Simulation summary

Mg-doped, O-deficient tetragonal HfO₂ (P42/nmc) with Mg on 3.12% of cation sites and compensating vacancies on 1.56% of O sites, epitaxially strained to the (111) plane of the polar phase at -1% biaxial strain, in its own lowest-energy orientation, single Hf₃₁MgO₆₃ SQS by LDA (remark: not checked against measurements; the tetragonal cell is distorted, and is tetragonal only on average) => shortest lattice parameter of the pseudocubic cell 5.028 Å, second-longest pseudocubic lattice parameter 5.029 Å, maximum pseudocubic lattice parameter 5.072 Å
an interstitial O2 molecule in amorphous In-Ga oxide (In:Ga = 3:1), at a site beside a void where it rests at charge 0 as a triplet O2 molecule, with O bonded to In at 2.57 Å, and O bonded to In at 2.47 Å by r2SCAN (remark: a learned potential made the glass; not checked against measurements, and a related check on crystals missed; one site in one model) => effective correlation energy U 0.08 eV
Ge(100)-(2×1), with one OH and one H on each dimer, and every OH on the same side of the row, band of the rock of CH3 bonded to Si (mixed with the antisymmetric Si-C stretch of CH3 bonded to Si; the 2nd highest in wavenumber of 3 such; 2 modes per cell) at the reacting site after the step O-H* + SiMe3(NMe2) → O-SiMe3* + HNMe2, 1.3 nm² cell by rev-vdW-DF2 (remark: the product may have lower forms) => intensity-weighted average harmonic wavenumber 739 cm^-1
pristine NiSi(010) in the Pnma setting with b as the smallest lattice parameter, Si atom (bonded to 3 H, and to 2 Ni and Si of the surface) of intact adsorbed SiH3, coverage = 0.89/nm2 by r2SCAN ΔSCF on r2SCAN+rVV10 geometries (remark: its lab check passed, but had no case like this; the thin slab distorts; the surface is metastable, as it has a lower form; at best metastable, as a reacted form is lower) => Si 2p3/2 core-level binding energy (CLBE, Fermi-level reference, aligned to one measured peak) 100.14 eV, Si 2p3/2 chemical shift referenced to the substrate's own Si 2p3/2 line 0.58 eV, initial-state contribution to the Si 2p3/2 core-level shift relative to the substrate peak 0.15 eV, ΔBE_final(Si 2p3/2) vs. substrate peak 0.43 eV
Cu2O in Pn-3m, Mo on Cu's site by r2SCAN with HSE06 band edges => lower end of the stable charge-state range -1 e
Sc segregated at the Σ5 (210)[001] symmetric tilt grain boundary in fcc Cu, Γ = 1/0.86 atoms/nm² by r2SCAN (remark: this method missed its lab check) => lowest segregation energy, referenced to a substitutional site in bulk Cu (negative values favour segregation) -0.89 eV
O vacancy near the interface of a-HfO₂ on ML MoS₂, within a-HfO₂, 1.1 Å beyond interface 1, first shell of 2 Hf by HSE06+D3(BJ) (remark: one site in one model; one charge is only metastable; the defect moves or rebonds away from this site; not converged with the cell's size; a lower structure may be missing; this method missed its lab check; includes rebonding) => mass-weighted distortion ΔQ (+2/0) 50.4 amu^½ Å
Ti5Si3 in P63/mcm, Zn migration by the vacancy mechanism, on Ti's site, paired with a vacancy of Ti by r2SCAN => Zn magnetic moment in the lowest-energy configuration 0.0 μ_B, relaxation volume in the lowest-energy state -6.6 Å^3, minimum Zn-Si distance in the ground state 2.54 Å, minimum Zn-Ti distance in the ground state 3.03 Å
gaseous tetrachlorooxotungsten (WOCl4), O atom (bonded to W), single molecule in vacuum by r2SCAN ΔSCF on r2SCAN+rVV10 geometries (remark: its lab check passed, but lacked some of these elements) => oxygen 1s ionisation energy referred to the vacuum level and calibrated against one measured line 538.85 eV, XPS chemical shift of O 1s vs. O bonded to 2 H in H₂O(g) -1.05 eV, initial-state component of the O 1s binding energy shift with respect to O coordinated by 2 H atoms in gaseous H₂O 2.33 eV, final-state effect on the O 1s core-electron binding energy shift from O bonded to 2 H in gaseous H₂O -3.38 eV
C₉₆H₅₄ model of a-C:H at 36 at% H, one CO molecule, min.-energy site, 1 cell, d(center–nearest atom) = 2.3 Å in pristine glass, min. contact d(O···H) = 2.38 Å by PBE0-D3(BJ) on r2SCAN+rVV10 geometries (remark: not checked against measurements; the glass is a bond-switching model; for the intact gas, which may also react with the glass) => ΔE_sol (free gas → dissolved state, negative if exothermic) -0.16 eV
initially bare amorphous InGaZnO₄ surface at an adsorbed HCl coverage of 7.7 nm⁻², removal of one surface atom as ZnCl2(g), surface unit cell of 1.16 nm² by HSE06//r2SCAN+rVV10 (remark: not checked against measurements; a rebuilt layer, which a real surface needn't reach; an upper bound; one patch of a glass that a learned potential made) => removal energy at the easiest site found, with any ligands taken from the surface 1.54 eV
NHN* dissociation into NH* and N* on the N-terminated ε-TaN(101̄1) surface by RPBE//rev-vdW-DF2 (remark: not checked against measurements) => reaction energy for separately adsorbed reactants and products -1.81 eV
ZrO2 in P42/nmc, interstitial Ta by DD-RSH-CAM (remark: this charge state isn't settled) => Ta–O nearest-neighbour bond length for charge +5 1.92 Å, Ta–O nearest-neighbour bond length for charge +3 2.14 Å, Ta–O nearest-neighbour bond length for charge +1 2.15 Å
aqueous Hf(OH)3-NHHf(OH)3, before any attack on the bond shown by the dash by ωB97M-V/SMD//B3LYP-D4 => WBI of the Hf–N bond to the leaving group 0.90, IAO partial charge of the central Hf 1.81 e, leaving-nitrogen IAO charge -1.08 e, HOMO energy -9.522 eV, energy of the lowest unoccupied molecular orbital (which may be diffuse) 0.523 eV
rutile TiO2 with 1 Ca for Ti and 2 F for O in 16 formula units, lowest arrangement found, stress-free, space group P1 by r2SCAN+rVV10 (remark: not checked against measurements; the rutile cell can't hold a distortion that may lower it) => mean Ti–X distance (X = bonded atom) 1.947 Å, shortest bond distance involving titanium 1.799 Å, ECN of Ti 5.7, maximum atomic displacement of Ti relative to its ideal position 0.23 Å, mean Ca–X distance (X = bonded atom) 2.184 Å, shortest bond distance involving calcium 2.159 Å
SiH⁺ + O + 2e⁻ channel in electron ionization of gaseous Si(O)H by ωB97M-V//ωB97X-D3(BJ) (remark: not checked against measurements) => thermochemical reaction threshold ΔE(0 K) 13.70 eV
splitting of the Si–Si linkage in Si(SiH₃)F₂-SiH₃ (a molecular model of silicon) by the combined action of HF and ethanoic acid in water, with 3 extra water molecules treated explicitly, 1 mol L⁻¹ preassembled etchant, via an associative pathway by r2SCAN-D4/SMD//B3LYP-D4 (remark: this method missed its lab check; rough, as its top isn't a saddle; B3LYP-D4 and ωB97M-V disagree, so the saddle may be misplaced) => ΔG‡(25 °C, largest rise from reactants or any earlier minimum) 69.9 kJ mol⁻¹, base-10 logarithm of the per-bond Eyring rate in s⁻¹ at 25 °C and a pre-associated etchant concentration of 1 mol L⁻¹ 0.6
α-Al₂O₃ in R3̄c, no. 167, substitutional gadolinium impurity at the aluminum site (GdAl), defect charge q = 0, n_def = 1 × 10^20 cm^-3, orientation-averaged by r2SCAN + T-matrix and Boltzmann transport (remark: this method missed its lab check; may not be converged in the phonon mesh) => lattice thermal conductivity reduction at 300 K 36 %, defect-induced thermal resistivity at 300 K 14 m K/kW
neutral Ne atom interacting with a neutral Tc atom in vacuum, lowest electronic state found, head-on collision, vs. center-of-mass energy by scalar-relativistic r2SCAN (remark: not checked against measurements; r2SCAN's free Tc atom has a configuration that isn't the lowest in CCSD(T)) => distance of closest approach at 1 eV 2.048 Å, distance of closest approach at 3 eV 1.768 Å, distance of closest approach at 10 eV 1.459 Å, distance of closest approach at 30 eV 1.200 Å, distance of closest approach at 100 eV 0.910 Å
cubic InAs in F4̄3m, no. 216, tensile axis ∥ [111], all other σ_ij = 0 by RPBE => Cauchy stress at 15% tensile strain 7.35 GPa, Cauchy stress at 16.2% tensile strain 7.24 GPa, Cauchy stress at 17.5% tensile strain 6.96 GPa
Ga(OH)₂(H₂O)–PH₂ + H2O (aqueous Ga–P cleavage, GaP cluster model), neat H₂O, hydrolytic route, 2 added explicit H₂O by LC-ωPBE-D3(BJ)/SMD//B3LYP-D4 (remark: this method missed its lab check; in ωB97M-V/SMD it lies below a neighboring minimum, so is no barrier from that side; includes the metal's uptake of water; the metal may hold too few waters) => ΔG_TS2 relative to the free reactants (Ga-P breaking, T = 25 °C) 12.0 kJ mol⁻¹
elementary step SiH₄* + * → SiH₃* + H* on tetragonal WSi₂(112) with Si termination by harmonic transition-state theory on RPBE//rev-vdW-DF2 (remark: the reactant is unbound in this method, so this means little) => decadic logarithm of the forward rate coefficient in s⁻¹ at 200 °C 5.0, decadic logarithm of the forward rate coefficient in s⁻¹ at 300 °C 6.1, decadic logarithm of the forward rate coefficient in s⁻¹ at 400 °C 6.8
the gas-phase ion-pair formation e⁻ + InCl3(NMe3) → InCl3⁻ + NMe3⁺ + e⁻ by r2SCAN-D4//ωB97X-D3(BJ) (remark: not checked against measurements) => thermochemical reaction threshold ΔE(0 K) 6.48 eV
orthorhombic IrSi in Pnma, no. 62, migration of the oxygen interstitial, at the highest saddle for diffusion along [010], O next to 3 Si and 1 Ir, host Si displaced off the lattice sites by r2SCAN => shortest oxygen-silicon distance 1.72 Å, shortest oxygen-iridium distance 2.05 Å, off-centre distance of oxygen from the closest ideal silicon site (vacated) 1.18 Å, jump length λ of the oxygen atom 1.32 Å
an isolated pair of neutral Fe and Tc atoms, lowest electronic state found, relative to the separate atoms by scalar-relativistic CCSD(T) (remark: not checked against measurements) => pair interaction energy at an interatomic distance of 0.3 Å 7324.1 eV, pair interaction energy at an interatomic distance of 0.35 Å 4900.3 eV, pair interaction energy at an interatomic distance of 0.4 Å 3415.0 eV, pair interaction energy at an interatomic distance of 0.45 Å 2437.8 eV, pair interaction energy at an interatomic distance of 0.5 Å 1783.4 eV, pair interaction energy at an interatomic distance of 0.6 Å 990.4 eV
substitutional antimony on an tungsten site in a-WN, mean of the per-site values by RPBE on r2SCAN geometries (remark: not checked against measurements; a learned potential made the glass) => substitution energy with bulk Sb and bulk W as reference states 2.67 eV
amorphous HfO2 with 6.7 OH per nm², reaction O-H* + Hf(MeCp)2Me(OMe) → O-Hf(MeCp)2(OMe)* + CH4 (Hf(MeCp)2Me(OMe) = methoxo(methyl)bis(methylcyclopentadienyl)hafnium), 1.19 nm² cell, gas at 10 Pa by transition-state theory on r2SCAN+rVV10 (remark: not checked against measurements; one patch of a glass that a learned potential made; with estimated vibrations) => E_A (Arrhenius) for volatile product desorption at 250 °C 0.29 eV, log10(ν_des / s⁻¹) of the gaseous product at 250 °C 15.7, log10 of the first-order rate constant for desorption of the gaseous product in s⁻¹ at 250 °C 12.9
gas-phase dissociation GaMe2Ph⁺ → GaMe2⁺ + Ph by ωB97M-V//ωB97X-D3(BJ) (remark: not checked against measurements) => energy change on dissociation at 0 K 1.13 eV
magnesium- and tungsten-codoped wurtzite AlN, with 25% and 8.33% of cation sites occupied, respectively, fully relaxed, single Al₃₂Mg₁₂W₄N₄₈ SQS, single domain by PBEsol (remark: not checked against measurements; the gap is narrow, which makes responses unsure) => stiffness tensor element c11 279 GPa, stiffness tensor element c12 118 GPa, stiffness tensor element c13 102 GPa, stiffness tensor element c33 224 GPa, stiffness tensor element c44 84 GPa
the gas-phase dissociative ionization e⁻ + RhMe(CO)4 → RhMe(CO)3 + CO⁺ + 2 e⁻ by B2GP-PLYP-D3(BJ)//ωB97X-D3(BJ) (remark: not checked against measurements) => thermochemical reaction threshold ΔE(0 K) 14.76 eV
diffusion of the Al self-interstitial along the coincidence interface of Al-terminated θ-CuAl2(001) with O-terminated α-quartz SiO2(0001), near-coincidence 3:5 cell, rotated through 15°, SiO₂ layer under 3.5% and -0.4% in-plane strain by r2SCAN (remark: this method missed its lab check; an idealized interface; may depend on the cell's width) => diffusion barrier along [010] 0.98 eV, diffusion barrier along [1̄00] 0.98 eV
2×1-reconstructed clean Si(001), reaction SnH4(g) → SnH3* + H* (dissociative adsorption) at the two atoms of one dimer (bare Ge and bare Ge), surface cell area 2.36 nm² by transition-state theory on HSE06-D3(BJ)//r2SCAN+rVV10 (remark: r2SCAN+rVV10 missed its lab check on barriers) => log₁₀ of the rate of crossing the barrier from the gas, per free site, in s⁻¹, at p = 1 Torr and T = 800 °C 4.5, log₁₀ of the rate of crossing the barrier from the gas, per free site, in s⁻¹, at p = 1 Torr and T = 1000 °C 4.2, log10 k (s⁻¹) for barrier crossing from the adsorbed state, 400 °C 10.7, log10 k (s⁻¹) for barrier crossing from the adsorbed state, 600 °C 11.0, log10 k (s⁻¹) for barrier crossing from the adsorbed state, 800 °C 11.2, log10 k (s⁻¹) for barrier crossing from the adsorbed state, 1000 °C 11.3